First-principles data

compound & symmetry & case & functional & remark & result \\
\hline
ordered Mg$_{0.5}$Zn$_{0.5}$O & P3m1, no. 156 & neutral vacant zinc site (site 2 of 3), 36-atom cell & DFT (LDA) & doubtful: the moment doesn't fit the electron count, so bands are partly filled on this k-mesh & M$_{tot}$ per cell 1.754 μ_B; highest spin moment of any atom 0.355 μ_B \\
Ga$_{2}$AlAs$_{2}$Sb & Imm2, no. 44 & neutral vacant gallium site (next to 4 As), 30-atom cell & mBJ & doubtful: the moment doesn't fit the electron count, so bands are partly filled on this k-mesh & M$_{tot}$ per cell 1.125 μ_B; highest spin moment of any atom 0.094 μ_B \\
MnSb$_{2}$F$_{12}$ & - & substitutional tin impurity at the antimony site in a sheet, 25% Sn & r²SCAN+rVV10 & - & M$_{tot}$ per cell 9 μ_B; highest spin moment of any atom 4.062 μ_B \\
LaYAl$_{2}$O$_{6}$ & R32, no. 155 & substitutional lead impurity at the aluminum site, 1 in 8 & DFT-PBEsol & - & M$_{tot}$ per cell 1 μ_B; highest spin moment of any atom 0.242 μ_B \\
tetragonal CsAuBr3 perovskite & - & Se dopant on a Br site (Se_{Br}) (5-fold site), 1 in 18 & DFT-PBE & - & M$_{tot}$ per cell 1 μ_B; highest spin moment of any atom 0.386 μ_B \\
4H-ZnS & P63mc & neutral Zn vacancy (site 2 of 2), 32-atom cell & DFT (LDA) & doubtful: the moment doesn't fit the electron count, so bands are partly filled on this k-mesh & M$_{tot}$ per cell 0.571 μ_B; highest spin moment of any atom 0.104 μ_B \\
LuBiAl$_{2}$O$_{6}$ & R3, no. 146 & substitutional tin impurity at the bismuth site, 1 in 4 & DFT (r2SCAN) & - & M$_{tot}$ per cell 1 μ_B; highest spin moment of any atom 0.366 μ_B \\
Al2PSb & P-4m2 & neutral Al-on-Sb antisite, 32-atom cell & DFT-PBE & doubtful: the moment doesn't fit the electron count, so bands are partly filled on this k-mesh & M$_{tot}$ per cell 1.555 μ_B; highest spin moment of any atom 0.105 μ_B \\
SnPt2S6 & - & As substituting for S (next to 1 Pt and 2 Sn) in a sheet, 1 in 18 & DFT-PBEsol & doubtful & M$_{tot}$ per cell 0.333 μ_B; highest spin moment of any atom 0.070 μ_B \\
Ti$_{5}$SiN$_{8}$ & I-4, no. 82 & neutral nitrogen interstitial, 28-atom cell & DFT-PBEsol & doubtful & M$_{tot}$ per cell 0.999 μ_B \\
SmMn$_{2}$Si$_{2}$ & I4/mmm, no. 139 & substitutional molybdenum impurity at the manganese site, under -3% of biaxial strain in the (001) plane (on the ordered crystal's own axes), 25% Mo & DFT-PBEsol & - & M$_{tot}$ per cell 15.99 μ_B; highest spin moment of any atom 5.387 μ_B \\
Ga$_{2}$S$_{2}$Te & I4$_{1}$md, no. 109 & substitutional zinc impurity at the gallium site, 6.25% Zn & PBEsol+D3(BJ) & doubtful: the moment doesn't fit the electron count, so bands are partly filled on this k-mesh & M$_{tot}$ per cell 0.506 μ_B; highest spin moment of any atom 0.247 μ_B \\